Calculations on a Mn_Ga-V_N pair in wurtzite gallium(III) nitride [P6_3mc] (charge +2, spin 3/2, about Cs symmetry, nucleus: Ga with 4 N at 1.93 to 1.95 Å, 3.24 Å from the atom with the most spin, mean of 2 alike) with r²SCAN on HSE06 geometries (remark: may be spin-contaminated) yield an e²qQ/h for ⁶⁹Ga of -6.42 MHz and a site spin magnetisation (Voronoi-cell integration) of 0.015 electrons. Calculations on the H-elimination step cyclo[CCH2CH2CHCHCH2CH2CH]* → cyclo[CCH2CH2CHCHCH2CHCH]* + H* on an Rh(100) slab with harmonic transition-state theory on optB88-vdW//rev-vdW-DF2 (remark: the same calculation in rev-vdW-DF2 missed its lab check on barriers) yield a decadic logarithm of the forward rate coefficient in s⁻¹ at 200 °C of 12.0, a decadic logarithm of the forward rate coefficient in s⁻¹ at 300 °C of 12.2, a decadic logarithm of the forward rate coefficient in s⁻¹ at 400 °C of 12.3 and a lg(k_rev/s⁻¹) at 300 °C, site-normalised, unit coverages of 6.6. With HSE, we obtain for a silicon vacancy (V_Si) in the vicinity of the Si(001)-Al2O3 interface (8.6 Å inside the Si from Si/Al2O3 interface 1 (top (001) face of Si), site with 4 bonds to Si) (remark: one site in one model; the defect moves or rebonds away from this site; this method missed its lab check) an isotropic Si-29 hyperfine coupling constant of the atom with the largest spin density, charge state -1 of -275.9 MHz. Calculations on an O atom (of a hydroxyl; neighbours Ga at 1.86 Å (which has 5 O), In at 2.26 Å (6 O); H at 0.982 Å; 0.98 Å from the defect) at interstitial H (charge +1; as a hydroxyl; nearest metals Ga at 2.3 Å, Ga at 2.5 Å, Ga at 2.7 Å, In at 2.9 Å and In at 3.1 Å) in a-InGaO (In:Ga = 1:5) (convolved with a 1 eV broadening function, energies calibrated on the observed peak of ZnO) with LAK with a full core hole on r²SCAN geometries (remark: not checked against measurements; a learned potential made the glass) yield an absorption cross-section at the only O K-edge peak of 1.05 Mb. Calculations on the reaction cyclo[C(CH2CH3)(O)CHCCCH]* → CH3CH2C(O)CHCCCH* on Ir(100) with harmonic transition-state theory on rev-vdW-DF2 (remark: this method missed its lab check on barriers) yield a decadic logarithm of the forward rate coefficient in s⁻¹ at 200 °C of 3.6, a decadic logarithm of the forward rate coefficient in s⁻¹ at 300 °C of 5.4, a decadic logarithm of the forward rate coefficient in s⁻¹ at 400 °C of 6.6 and a log10(k_−1/s⁻¹), reverse step, T = 300 °C of 0.4. Calculations on Ta-site Zr in amorphous Ta50Si20N30 (avg. over sites) with r²SCAN (remark: a learned potential made the glass) yield a net Bader charge of Zr of 1.55 e, a volume of the Bader basin of Zr of 13.2 Å^3, a magnetic moment on Zr of 0 Bohr magnetons and a minimum interatomic distance to Zr of 2.19 Å. With r²SCAN+rVV10, we obtain for the N-covered Pt(111) surface at θ = 0.25 ML (remark: the program warned about an electronic state; the added element's arrangement is assumed) a work function Φ of 5.94 eV. Calculations on polar Pca2₁ ZrO2 with cation-site fractions of 3.12% Zn and 3.12% W (zero pressure, single Zr30ZnWO64 SQS realization, uniform (no nucleation or domain walls) switching through the tetragonal phase) with r²SCAN+rVV10 yield a transition-state cell volume normalised by the number of cation sites of 33.95 Å^3 and a calculated electronic band gap (at the transition state) of 3.10 eV.